Calculated properties

When LaAu3 (space group P6_3/mmc) is calculated with DFT (PBE), the atomic volume is 23.0 Å³ per atom.
We ran DFT (PBE) on LaOSe (space group I4/mmm) and found that its atomic volume is 22.6 Å³ per atom.